DFT results

ordered Hf0.5Zr0.5O2 (space group Pc, no. 7), vacancy–N defect pair (V_{O}–N_{O}), polar orthorhombic phase, Hf and Zr in alternate (001) planes, charge +3, on the O site with 2 Hf at 2.04 to 2.14 Å and 1 Zr at 2.17 Å and the O site with 2 Zr at 2.03 to 2.16 Å and 1 Hf at 2.13 Å, atom: Hf with 5 O at 2.05 to 2.10 Å and 1 N at 2.17 Å, 2.2 Å from the defect by HSE06 ΔSCF on r²SCAN geometries (remark: such values missed their lab check, which had only other elements; the frozen core may make Hf's shifts 10 to 20% too large) -> binding-energy shift of the Hf 4f photoemission peak from its position in the defect-free material 0.31 eV
m-hafnium oxide, Br incorporated on the O sublattice (Br_{O}), charge +1, on the O site with 3 Hf at 2.04 to 2.14 Å, atom: Hf with 6 O at 2.03 to 2.23 Å and 1 Br at 2.69 Å, 2.7 Å from the defect by PBEsol ΔSCF on r²SCAN geometries (remark: such values missed their lab check, which had only other elements; the frozen core may make Hf's shifts 10 to 20% too large) -> binding-energy shift of the Hf 4f photoemission peak from its position in the defect-free material 0.36 eV